{"formula": "MgIn2SnS4", "sg": "I-42m", "xc": "r²SCAN+rVV10", "ΔHf [eV atom⁻¹]": -0.7}
{"formula": "InAl3BiAs3", "sg": "Pm", "xc": "r²SCAN+SOC", "calculated minimum direct band gap [eV]": 0.334}